DFT results

With transition-state theory on rev-vdW-DF2//r²SCAN+rVV10 (no better than guessing on published processes), we obtain for the initial uptake of RuO4 after the inhibitor butanethiol (100 Pa; a layer with a one-molecule gap in each cell wherever it stays) on bare TiN(100) versus amorphous Si3N4 with 4.3 NH2 and 4.3 NH per nm² (precursor at 10 Pa) (remark: this method missed its lab check on sticking probabilities; first steps on ideal surfaces, not a film's selectivity; one patch of a glass that a learned potential made; the slab has a lower form; this approach missed its lab check on selectivity; uptake on TiN(100) is rough) a base-10 logarithm of the TiN(100)-to-Si3N4 uptake rate ratio at 150 °C of 6.1 and a base-10 logarithm of the TiN(100)-to-Si3N4 uptake rate ratio at 250 °C of 5.5.